Formula; Symmetry; Case; Functional; Calculated energy gap [eV]
Al4P3As; Amm2; -; DFT-PBEsol; 1.19
VNi3Te8; -; sheet, +0.75% biaxial strain in its plane; DFT-PBEsol; 0.00